At the PBE level, the (110) face of Hf2RuNi (space group Fm-3m, no. 225) (d_slab = 4.5 Å) shows an average DOS within approximately ±0.2 eV of the Fermi level of 0.786 states/eV per atom.
According to PBEsol, the (001) surface of Ru (space group Fm-3m) (15.1 Å film) has an average DOS within approximately ±0.2 eV of the Fermi level of 1.310 states/eV per atom.
At the PBEsol level, cubic zirconium mononitride shows an average DOS within approximately ±0.2 eV of the Fermi level of 0.328 states/eV per atom and an avg. Fermi velocity v_F of 10.30 10⁵ m/s.
At the PBEsol level, a (110) thin film of AuMg (~9 Å thick) shows an average DOS within approximately ±0.2 eV of the Fermi level of 0.332 states/eV per atom.
At the LDA level, a (10-10) thin film of iron monosilicide (approx. thickness 7 Å, Ge instead of the outermost Si) shows an average DOS within approximately ±0.2 eV of the Fermi level of 1.087 states/eV per atom, a spin polarization near the Fermi level of -5.59 % and a highest spin magnetic moment among all atomic sites of 1.037 μB.
According to PBE, a (111) thin film of indium (~8 Å thick) (remark: doubtful) has an average DOS within approximately ±0.2 eV of the Fermi level of 0.448 states/eV per atom.
According to PBE, the (001) face of ditantalum boride (space group Pbcn, no. 60) (d_slab = 8.4 Å) has an average DOS within approximately ±0.2 eV of the Fermi level of 0.687 states/eV per atom.
According to PBE, the (10-10) face of TiCrC2 (space group R-3m, no. 166) (d_slab = 3.4 Å) (remark: doubtful) has an average DOS within approximately ±0.2 eV of the Fermi level of 0.866 states/eV per atom.
At the PBEsol level, the (100) face of CaPd2As2 (space group I4/mmm, no. 139) (d_slab = 4.3 Å) (remark: doubtful) shows an average DOS within approximately ±0.2 eV of the Fermi level of 0.435 states/eV per atom.
According to LDA, hexagonal Ag2O (space group P-3m1) has an average DOS within approximately ±0.2 eV of the Fermi level of 0.611 states/eV per atom and an avg. Fermi velocity v_F of 3.956 10⁵ m/s.
According to PBEsol, the (100) face of IrCu2Al3 (space group Cmmm, no. 65) (d_slab = 4.2 Å) has an average DOS within approximately ±0.2 eV of the Fermi level of 0.379 states/eV per atom.
According to LDA, the (010) face of Pd2Pt4Ge3 (space group Amm2, no. 38) (d_slab = 5.8 Å) has an average DOS within approximately ±0.2 eV of the Fermi level of 0.501 states/eV per atom.
At the PBE level, the (11-20) face of omega-phase titanium (d_slab = 9.0 Å) shows an average DOS within approximately ±0.2 eV of the Fermi level of 1.519 states/eV per atom.
According to r2SCAN, the (110) face of alpha-iron (d_slab = 11.8 Å) has an average DOS within approximately ±0.2 eV of the Fermi level of 0.813 states/eV per atom, a spin polarization near the Fermi level of -65.94 % and a highest spin magnetic moment among all atomic sites of 2.816 μB.
At the r2SCAN level, Ac (space group Fm-3m) shows an average DOS within approximately ±0.2 eV of the Fermi level of 1.882 states/eV per atom.
At the PBEsol level, the (11-20) face of vanadium monocarbide (space group P-6m2, no. 187) (d_slab = 8.4 Å) shows an average DOS within approximately ±0.2 eV of the Fermi level of 0.632 states/eV per atom, a spin polarization near the Fermi level of -7.45 % and a highest spin magnetic moment among all atomic sites of 0.359 μB.
According to PBE, the (001) face of Ni3Sn4 (space group C2/m, no. 12) (d_slab = 10.2 Å) has an average DOS within approximately ±0.2 eV of the Fermi level of 0.622 states/eV per atom.
At the rVV10 level, a two-dimensional crystal of MgSiTe3 (space group R3m, no. 160) (2-layer stack) shows an average DOS within approximately ±0.2 eV of the Fermi level of 0.471 states/eV per atom.
According to PBE+D3(BJ), the (110) surface of NaLiO4 (space group P2/m) (5.1 Å film) has an average DOS within approximately ±0.2 eV of the Fermi level of 0.999 states/eV per atom.
At the PBEsol level, the (001) face of CoNi (space group Pmmn, no. 59) (d_slab = 4.3 Å) shows an average DOS within approximately ±0.2 eV of the Fermi level of 1.575 states/eV per atom, a spin polarization near the Fermi level of -80.05 % and a highest spin magnetic moment among all atomic sites of 1.934 μB.
At the PBE+D3(BJ) level, NbWS2Se2 (space group Cm, no. 8) shows an average DOS within approximately ±0.2 eV of the Fermi level of 0.497 states/eV per atom, a G_Hill of 41.89 GPa and an aggregate Young's modulus Y (VRH) of 101.6 GPa.
According to PBE, a (111) thin film of AuAg3 (approx. thickness 10 Å, Cd instead of the outermost Ag) (remark: doubtful) has an average DOS within approximately ±0.2 eV of the Fermi level of 0.234 states/eV per atom.
According to vdW-DF-C09, a (110) thin film of MnNi2Si (~8 Å thick) has an average DOS within approximately ±0.2 eV of the Fermi level of 0.600 states/eV per atom, a spin polarization near the Fermi level of -8.80 % and a highest spin magnetic moment among all atomic sites of 3.835 μB.
According to PBE, WPt3 (space group I4/mmm, no. 139) has an average DOS within approximately ±0.2 eV of the Fermi level of 0.716 states/eV per atom and an avg. Fermi velocity v_F of 4.107 10⁵ m/s.
According to PBE+D3(BJ), a two-dimensional crystal of antimony phosphide (space group Aem2, no. 39) (4-layer stack) (remark: doubtful) has an average DOS within approximately ±0.2 eV of the Fermi level of 0.119 states/eV per atom.
According to rev-vdW-DF2, the (100) face of ordered TiSe0.5S0.5 (space group Imm2, no. 44) (d_slab = 8.2 Å) has an average DOS within approximately ±0.2 eV of the Fermi level of 0.794 states/eV per atom.
At the PBE+D4 level, a two-dimensional crystal of Hg2PBr (space group R3m, no. 160) (3-layer stack) shows an average DOS within approximately ±0.2 eV of the Fermi level of 0.107 states/eV per atom.
According to r2SCAN, the (001) face of FeB-type hafnium monosilicide (space group Pnma, no. 62) (d_slab = 10.4 Å) has an average DOS within approximately ±0.2 eV of the Fermi level of 0.559 states/eV per atom.
At the r2SCAN level, a sheet of 4Hc-TaSe2 (space group P63mc) (4 layers) shows an average DOS within approximately ±0.2 eV of the Fermi level of 0.747 states/eV per atom.
According to LDA, the (110) face of MnPtSb (space group F-43m, no. 216) (d_slab = 6.6 Å) (remark: doubtful) has an average DOS within approximately ±0.2 eV of the Fermi level of 0.332 states/eV per atom and a spin polarization near the Fermi level of 36.99 %.
According to PBE+D3(BJ), a two-dimensional crystal of NbSnS2Se2 (space group Pm, no. 6) (3-layer stack) has an average DOS within approximately ±0.2 eV of the Fermi level of 0.397 states/eV per atom.
According to LDA, the (100) face of monoclinic cobalt monogermanide (d_slab = 5.6 Å) has an average DOS within approximately ±0.2 eV of the Fermi level of 0.820 states/eV per atom.